crystal	symmetry	method	result
Sr₂RhPtIn₄	#38	DFT-r2SCAN	asymmetry parameter of the electric field gradient at Rh 0.03; zz component of the Pt electric-field-gradient tensor in its principal axis system 19.4 ×10²¹ V/m²; asymmetry parameter of the electric field gradient at Pt 0.28
C₁₀H₈Cl₂HgN₂S₂	#15	r2SCAN+rVV10	asymmetry parameter of the electric field gradient at N 0.18; zz component of the Hg electric-field-gradient tensor in its principal axis system -32.0 ×10²¹ V/m²; asymmetry parameter of the electric field gradient at Hg 0.19
ThPtAl	P-62m	DFT-r2SCAN	asymmetry parameter of the electric field gradient at Th 0.22
La₃IrGa₃Ge₂	#189	DFT-r2SCAN	asymmetry parameter of the electric field gradient at La 0.41; zz component of the Ir electric-field-gradient tensor in its principal axis system 2.91 ×10²¹ V/m²; asymmetry parameter of the electric field gradient at Ir 0.00
ZrTaIr₂	#38	DFT-r2SCAN	asymmetry parameter of the electric field gradient at Ta 0.18
V₂CoIr₅	#55	DFT-r2SCAN	asymmetry parameter of the electric field gradient at Co 0.18
CoPt2	I41/amd	DFT-r2SCAN	asymmetry parameter of the electric field gradient at Co 0.11
CoNi6Pt5	Immm	DFT-r2SCAN	asymmetry parameter of the electric field gradient at Co 0.98; highest-frequency Co NQR line 4.56 MHz
Y₃O	#167	DFT-r2SCAN	asymmetry parameter of the electric field gradient at O 0.00
CaTiIrO₆	#163	DFT-r2SCAN	asymmetry parameter of the electric field gradient at O 0.17
C7H9Cl4Hg2NO	P-1	r2SCAN+rVV10	asymmetry parameter of the electric field gradient at N 0.23
Ag₂Au₂Bi	#12	DFT-r2SCAN	asymmetry parameter of the electric field gradient at Ag 0.14; zz component of the Au electric-field-gradient tensor in its principal axis system -4.46 ×10²¹ V/m²; asymmetry parameter of the electric field gradient at Au 0.04; magnitude of e²qQ/h at the Au site 59.0 MHz; highest-frequency Au NQR line 29.5 MHz
TiIrSi	#189	DFT-r2SCAN	asymmetry parameter of the electric field gradient at Ti 0.19; zz component of the Ir electric-field-gradient tensor in its principal axis system 3.73 ×10²¹ V/m²; asymmetry parameter of the electric field gradient at Ir 0.32